First-principles data

HSE06 hybrid DFT predicts that AgAuTeS3 (P21/m) has a calculated electronic band gap of 0.48 eV.